[HSE06 hybrid DFT] α-Al2O3 (space group R-3c), P on Al's site, charge +1, spin 1/2, about C3 symmetry, nucleus: Al with 6 O at 1.84 to 1.96 Å, 3.17 Å from the atom with the most spin, mean of 3 alike (remark: this charge is never the stable one): quadrupole coupling constant CQ(²⁷Al) = 4.43 MHz, nuclear quadrupole coupling asymmetry η = 0.51, net unpaired spin inside the atomic Voronoi polyhedron = 0.002 electrons, integrated p spin density inside the atomic PAW sphere = 0.001 electrons